Task: estimate the r²SCAN+rVV10 result for an unsupported 6-cation-layer (100) slab cleaved from ferroelectric o-Hf₀.₅Zr₀.₅O₂ (Pca21) (polar c axis, layer-by-layer Hf/Zr ordering, 1 adsorbed HCl per face per 26 Å² surface unit cell) (remark: not checked against measurements).
Answer: (d_1,2 − d_bulk)/d_bulk for cation planes numbered from the +P face 0.6 %, (d_2,3 − d_bulk)/d_bulk for cation planes numbered from the +P face 0.4 %, (d_3,4 − d_bulk)/d_bulk for cation planes numbered from the +P face 0.3 %, (d_4,5 − d_bulk)/d_bulk for cation planes numbered from the +P face 0.5 % and (d_5,6 − d_bulk)/d_bulk for cation planes numbered from the +P face 0.6 %

Task: estimate the r²SCAN+rVV10 result for a slab model of the monoclinic ZrO₂ (1̄01) surface (P21/c, free-standing, 8 cation layers) (3 × (O → NH) per face per cell, cell area 35 Å²) (remark: not checked against measurements).
Answer: relative change in interlayer spacing from the bulk value for cation layers 1 and 2 (layer 1 at the surface, mean of the two faces) -20.4 %, relative change in interlayer spacing from the bulk value for cation layers 2 and 3 (layer 1 at the surface, mean of the two faces) 2.1 %, relative change in interlayer spacing from the bulk value for cation layers 3 and 4 (layer 1 at the surface, mean of the two faces) 1.5 % and relative change in interlayer spacing from the bulk value for cation layers 4 and 5 (layer 1 at the surface, mean of the two faces) 0.7 %

Q: What does r²SCAN+rVV10 give for a slab model of the monoclinic HfO₂ (001) surface (P21/c, free-standing, 6 cation layers) (in-plane cell optimized, areas taken as A0 (as cut), no surface passivation) (remark: this method missed its lab check)?
A: The relative change in interlayer spacing from the bulk value for cation layers 1 and 2 (layer 1 at the surface, mean of the two faces) is 0.3 %, the relative change in interlayer spacing from the bulk value for cation layers 2 and 3 (layer 1 at the surface, mean of the two faces) is 4.4 % and the relative change in interlayer spacing from the bulk value for cation layers 3 and 4 (layer 1 at the surface, mean of the two faces) is 1.0 %.